First-principles data

| crystal | system | functional | remark | thermodynamic threshold (T = 0 K) [eV] |
|---|---|---|---|---|
| CN⁺ formation from gas-phase ClCN (e⁻ + ClCN → CN⁺ + Cl + 2e⁻) | parent molecule: cyanogen chloride | CCSD(T)//ωB97X-D3(BJ) | - | 18.30 |
| dissociative attachment of a free electron to RhI(CO)₂ (gas phase, products Rh(CO)₂⁻ and I) | - | PBE0-D3(BJ)//ωB97X-D3(BJ) | not checked against measurements | 0.65 |
| the gas-phase dissociative electron attachment e⁻ + NiHI → NiH⁻ + I | - | ωB97M-V//ωB97X-D3(BJ) | not checked against measurements; a ground state's spin is unsure | 1.76 |
| gas-phase ion-pair formation e⁻ + GeH2Et → GeH2⁻ + C2H5⁺ + e⁻ | - | CCSD(T)//ωB97X-D3(BJ) | not checked against measurements | 9.04 |